{"formula": "rhombohedral InGeSe", "sg": "R-3m", "xc": "HSE06 hybrid DFT", "band gap of a free layer in HSE06 [eV]": 1.42}